Within r2SCAN on HSE06 geometries, the Cᵢ defect in monoclinic HfO₂ (#14) (charge -1, spin 1/2, about C1 symmetry, nucleus: O with 4 Hf at 2.15 to 2.27 Å, 2.68 Å from the atom with the most spin) (remark: this charge is never the stable one) is found to have an e²qQ/h for ¹⁷O of 0.84 MHz and a Voronoi spin population of the atom of 0.050 electrons.
Within r2SCAN on HSE06 geometries, the As_Si–Al_Si center in alpha-quartz SiO₂ (charge +1, spin 1/2, about C1 symmetry, nucleus: O with 1 Si at 1.61 Å and 1 Al at 1.70 Å, 2.72 Å from the atom with the most spin) (remark: HSE06, which gave the structure, may spread the hole too far) is found to have an e²qQ/h for ¹⁷O of -2.67 MHz and a Voronoi spin population of the atom of 0.139 electrons.
The Hᵢ–Hᵢ center in alpha-Al₂O₃ (charge +1, spin 1/2, about C1 symmetry, nucleus: O with 4 Al at 1.88 to 2.01 Å and 1 H at 1.93 Å, 1.93 Å from the atom with the most spin) was studied in r2SCAN on HSE06 geometries (remark: this charge is never the stable one), where its e²qQ/h for ¹⁷O equals 2.07 MHz and its Voronoi spin population of the atom equals 0.064 electrons.